## CePH (P6₃/mmc)
r2SCAN meta-GGA results
centre of gravity of the occupied H 1s states with respect to the top of the valence band: -2.91 eV

## HoPaSi₂O₈ (I-4m2)
r2SCAN meta-GGA results
electron effective mass along the c axis: 7.5 mₑ

## Sr4CrTa3O12 (Im-3m)
r2SCAN+U results
density of states at the Fermi energy: 0.18 per eV per atom

## Ni5GaP2 (Immm)
r2SCAN meta-GGA results
spectral extent of optical hyperbolicity: 0.00 eV
average imaginary part of the interband relative permittivity (800–2500 nm): 42

## La₄GaSe₃ (Pm-3m)
r2SCAN+rVV10 results
colour parameter L*: 65
redness (a*): 2
CIE 1976 b* coordinate: 10
chroma (C*ab): 10

## BaAuInGa₂ (Imm2)
r2SCAN meta-GGA results
interband contribution to ε2 at 0.5 eV: 36
interband contribution to ε2 at 0.75 eV: 21
interband contribution to ε2 at 1 eV: 24
interband contribution to ε2 at 1.25 eV: 31
interband contribution to ε2 at 1.5 eV: 31
interband contribution to ε2 at 2 eV: 16

## Zr2Nb2Rh (I4/mmm)
r2SCAN meta-GGA results
EFG Vzz (Zr): -1.21 ×10²¹ V/m²
EFG asymmetry (Zr): 0.00
magnitude of e²qQ/h at the Zr site: 5.13 MHz
highest pure quadrupole resonance frequency of zirconium: 1.54 MHz
EFG Vzz (Nb): 6.92 ×10²¹ V/m²
EFG asymmetry (Nb): 0.00

## GaAl₂Te₃ (C2/m)
r2SCAN+rVV10 results
bulk modulus B: 22 GPa